Calculated properties

Within r2SCAN+rVV10, Ta(NMe2)5 adsorbed on amorphous SiO2 with 4.1 Si-CH3 per nm² (coverage 0.69 per nm², intact) (remark: one small patch, and a learned potential made the glass) is found to have a q_ads (Bader, net) of 0.02 e and an E_vac(after adsorption) − E_vac(before adsorption) of 0.01 eV.

Within r2SCAN+rVV10, NH2 adsorbate on the clean (0001) surface of ruthenium (coverage 0.99 per nm², intact) is found to have a q_ads (Bader, net) of -0.36 e, a work function change upon adsorption of -0.45 eV and a magnitude of the net Hirshfeld spin moment on the adsorbate of 0.00 μB.

Within rev-vdW-DF2, CHCCHC_ads on copper (111) is found to have a total net Bader charge summed over the adsorbate atoms of -0.98 e, a Δφ on adsorption at 0.9 nm² per adsorbate of -0.49 eV and a highest unscaled harmonic adsorbate frequency ω_max of 3013 1/cm.

Within rev-vdW-DF2, Mo(CO)(ads) on Si-terminated MoSi2(112), tetragonal phase is found to have a total net Bader charge summed over the adsorbate atoms of -0.02 e, a Δφ on adsorption at 1.24 nm² per adsorbate of 0.17 eV and a highest unscaled harmonic adsorbate frequency ω_max of 1925 1/cm.

Within rev-vdW-DF2, Br* on Mo(110) with 8.9 pre-adsorbed C* per nm² (1.12 nm² cell) (remark: the surface itself rearranges; the layer rearranges into a lower form than its reference; the layer has a lower arrangement that the search missed; may include a further rebuilding of the surface) is found to have a total net Bader charge summed over the adsorbate atoms of -0.49 e, an adsorption-induced work function change of -0.08 eV and a highest unscaled harmonic adsorbate frequency ω_max of 162 1/cm.

Within rev-vdW-DF2, adsorbed IrF6 on Ir(111) with preadsorbed NH at 3.9 per nm² (1.03 nm² cell) (remark: the layer has a lower arrangement that the search missed; the search may have missed a lower arrangement of the layer) is found to have a total net Bader charge summed over the adsorbate atoms of -1.30 e, an adsorption-induced work function change of 2.32 eV and a highest unscaled harmonic adsorbate frequency ω_max of 620 1/cm.

CH2CH on the Ni/Si-terminated (111) surface of NiSi was studied in rev-vdW-DF2, where its total net Bader charge summed over the adsorbate atoms equals -1.78 e, its Δφ on adsorption at 1.16 nm² per adsorbate equals -0.30 eV and its highest unscaled harmonic adsorbate frequency ω_max equals 2970 1/cm.

Within r2SCAN+rVV10, Ru(EtCp)2 adsorbed on Ge(100)-(2×1), with one H on each dimer atom (coverage 0.78 per nm², intact) is found to have a q_ads (Bader, net) of -0.02 e and an E_vac(after adsorption) − E_vac(before adsorption) of -0.21 eV.

InMe3 adsorbed on Si(110), with one H on each top Si atom (coverage 0.80 per nm², intact) was studied in r2SCAN+rVV10, where its q_ads (Bader, net) equals -0.03 e and its E_vac(after adsorption) − E_vac(before adsorption) equals 0.15 eV.

AlI adsorbed on (110)-oriented, Al/Ni-terminated NiAl after prior adsorption of 3.2 I atoms per nm² (0.94 nm² cell) was studied in rev-vdW-DF2, where its total net Bader charge summed over the adsorbate atoms equals 0.65 e, its adsorption-induced work function change equals 0.23 eV and its highest unscaled harmonic adsorbate frequency ω_max equals 434 1/cm.

Rh(acac)(CO)2 adsorbed on Rh(111) precovered with 6.4 CH3 per nm² (1.57 nm² cell, acac: acetylacetonate) was studied in rev-vdW-DF2, where its total net Bader charge summed over the adsorbate atoms equals -0.45 e, its adsorption-induced work function change equals -0.11 eV and its highest unscaled harmonic adsorbate frequency ω_max equals 3113 1/cm.

adsorbed SiI3 on Si-terminated C54-TiSi2(111) was studied in rev-vdW-DF2, where its total net Bader charge summed over the adsorbate atoms equals -0.48 e, its Δφ on adsorption at 1.36 nm² per adsorbate equals 0.46 eV and its highest unscaled harmonic adsorbate frequency ω_max equals 314 1/cm.

(3-aminopropyl)triethoxysilane adsorbed on amorphous HfO2 with 6.7 OH per nm² (coverage 0.42 per nm², intact) was studied in r2SCAN+rVV10 (remark: one small patch, and a learned potential made the glass), where its q_ads (Bader, net) equals 0.09 e and its E_vac(after adsorption) − E_vac(before adsorption) equals -0.62 eV.

SiN/γ-TiAl(110) (Al-terminated) was studied in rev-vdW-DF2, where its total net Bader charge summed over the adsorbate atoms equals -2.65 e, its Δφ on adsorption at 1.37 nm² per adsorbate equals 0.09 eV and its highest unscaled harmonic adsorbate frequency ω_max equals 523 1/cm.

Within r2SCAN+rVV10, aniline adsorbed on hydroxylated monoclinic ZrO2(-111), with 4.5 bridging OH per nm² (coverage 0.75 per nm², intact) (remark: a bond of the surface opens) is found to have a q_ads (Bader, net) of 0.07 e and an E_vac(after adsorption) − E_vac(before adsorption) of -0.15 eV.